Calculated properties

[r2SCAN on r2SCAN+rVV10 geometries] unsupported (001) nanosheet comprising 6 cationic layers of t-Hf₀.₅Zr₀.₅O₂ (P42/nmc), Miller indices referred to a 3.6 × 3.6 × 5.2 Å cell, alternating Hf and Zr planes, 1 O replaced by NH per 26 Å² cell on each surface (remark: not checked against measurements; sensitive to the arrangement of H): size of the vacuum-level shift from one face to the other = 0.00 eV
[PBEsol on r2SCAN+rVV10 geometries] M-phase (P21/c) HfO₂ (001) film with 8 layers of metal ions and vacuum on both sides, after adsorption of 2 H₂O per 26 Å² on each of the two surfaces (remark: not checked against measurements; sensitive to the arrangement of H): size of the vacuum-level shift from one face to the other = 0.00 eV
[LDA on r2SCAN+rVV10 geometries] a free-standing (011) film of 8 cation layers cut from monoclinic (P21/c) ZrO2, with 3 HF taken up on each face per 38 Å² cell (remark: not checked against measurements; sensitive to the arrangement of H): size of the vacuum-level shift from one face to the other = 0.00 eV
[r2SCAN on r2SCAN+rVV10 geometries] free-standing (100)-oriented anatase TiO₂ film (I41/amd, 8 cation layers thick), 2 adsorbed NH₃ per face in a 2×1 cell (72 Å²) (remark: not checked against measurements; sensitive to the arrangement of H): size of the vacuum-level shift from one face to the other = 0.00 eV
[LDA on r2SCAN+rVV10 geometries] substrate-free alpha-Ga₂O₃ film (R-3c corundum) with (0001) orientation and 6 layers of cations, Miller indices referred to a 5.0 × 5.0 × 13.4 Å cell, 2 H₂O adsorbed per 22 Å² surface cell on each side (remark: not checked against measurements; some molecules are loosely bound and turn easily; sensitive to the arrangement of H): size of the vacuum-level shift from one face to the other = 0.00 eV